Computed values

compound; system; method; remark; result
Ru(EtCp)2 adsorbed on bare Si0.5Ge0.5(100), with buckled dimers (p(2×2)); undissociated, 0.82 molecules/nm²; ωB97M-V//r2SCAN+rVV10; "the same calculation in r2SCAN+rVV10 missed its lab check; partly dissociated, with a bond stretched by over 18%; one random arrangement of the alloy"; adsorption energy (negative if bound) -1.54 eV
single Si vacancy in the near-interface region of Si₄O₅N₂ on (001)-oriented Si; d = 3.3 Å into Si from interface 2, 4 bonded Si neighbours; HSE06; "one site in one model; a metastable level; includes a wider rearrangement of the stack; the carrier is trapped on other atoms nearby; its rebonding leaves an atom further out short of a bond; not converged with the cell's size; a broken-symmetry spin state; this method missed its lab check"; "transition level above valence band of amorphous Si4O5N2 (-1/-2) 3.31 eV; transition level below conduction band of amorphous Si4O5N2 (-1/-2) 2.69 eV"
reaction Cu(hfac)2(g) + [AlI3]2(g) + 21/2 H2(g) → CuAl(s) + Al(hfac)I2(g) + CH3CCH(g) + C2H4(g) + 2 H2O(g) + 6 HF(g) + 4 HI(g); hfac: hexafluoroacetylacetonate; ωB97M(2) with measured sublimation enthalpies and rev-vdW-DF2's formation energy of the solid; the same calculation in ωB97M-V missed its lab check; reaction enthalpy at 298 K -1.12 eV
Ni atom inserted into amorphous GeS₂; average of the lowest-energy sites of the cells; r2SCAN+rVV10 on r2SCAN geometries; "not checked against measurements; a learned potential made the glass; the guest binds to a flaw of the glass in some cells; charge or spin leaves the guest in some cells"; transition level above valence band (+1/0) 0.23 eV
a-Ga-Zn-O (cation ratio Ga:Zn = 1:2); 48 Zn atoms, undefected host, quenched structure no. 4; r2SCAN with semicore states; "such values missed their lab check; a learned potential made the glass"; "mean size of the quadrupole coupling C_Q of ⁶⁷Zn (over all) 26.7 MHz; mean size of the quadrupole coupling C_Q of ⁶⁷Zn (over the 4 bonded to 3 O) 53.1 MHz; mean size of the quadrupole coupling C_Q of ⁶⁷Zn (over the 36 bonded to 4 O) 24.6 MHz; mean size of the quadrupole coupling C_Q of ⁶⁷Zn (over the 8 bonded to 5 O) 22.7 MHz"
V_As near the HfO₂/GaAs(110) interface; 7.1 Å deep in GaAs, measured from interface 1 (upper (110) face of GaAs against HfO₂), 4 Ga neighbours; r2SCAN; "one site in one model; one charge is only metastable; the same calculation in HSE06 missed its lab check"; "transition level above valence band of GaAs (+3/+2) -0.17 eV; transition level above valence band of GaAs (+3/+1) -0.34 eV; transition level above valence band of GaAs (+2/+1) -0.50 eV"
the aqueous oxidation of the Si-Si bond of SiH(OH)2-SiH3 (a cluster model of silicon) by peracetic acid with HF; 3 further explicit waters, etchant at 1 mol/L, its parts already together, multistep oxidation; ωB97M-V/C-PCM//B3LYP-D4; "this method missed its lab check; the change with temperature is unreliable"; log10 of the Eyring rate per bond in s⁻¹ (80 °C, 1 mol/L of preassociated etchant) 1.1
reaction Ru(cymene)(tmm)* → Ru(cyclo[C(CH(CH3)2)CHCHC(CH2)CHCH])(tmm)* + H* on Ru(0001) precovered with 7.5 O per nm²; 1.59 nm² cell, cymene: p-cymene, tmm: trimethylenemethane; r2SCAN+rVV10//rev-vdW-DF2; "the same calculation in rev-vdW-DF2 missed its lab check on clean surfaces' barriers; the barrier may be too high, as the path starts above the reactants' lowest state; any barrier to entering the layer is left out"; energy of the transition state relative to the gas-phase reactant -1.27 eV